Formula  System  Theory  Remark  log10 of the reaction rate per bond in 1/s from the Eyring equation at 80 °C with 1 M etchant
HF₂⁻-induced splitting of the Ge–N bond in the oxidized germanium nitride surface model GeF₃-NHGe(OH)₃ under aqueous conditions  1 M etchant, 3 more waters treated explicitly, associative channel  LC-ωPBE-D3(BJ)/SMD//B3LYP-D4  this method missed its lab check; the change with temperature is unreliable  5.4